First-principles data

formula, space group, theory, result
trigonal SrCePd2Sb2, P-3m1, r2SCAN+rVV10, magnitude of the spin contribution to the cerium magnetic moment in the presence of SOC 0.89 μB; net spin magnetisation including spin-orbit coupling 0.81 μB per formula unit
orthorhombic Rb2Li3F5, Ibam, r²SCAN, electron band mass 0.71 m_e
MgMnGa2, P4/mmm, r²SCAN, volume per atom 16.2 Å³/atom
stibnite antimony trisulfide, Pnma, r2SCAN+rVV10, stiffness matrix element C11 33.2 GPa; stiffness matrix element C12 16.7 GPa; stiffness matrix element C13 12.9 GPa; stiffness matrix element C22 98.4 GPa; stiffness matrix element C23 26.2 GPa; stiffness matrix element C33 45.6 GPa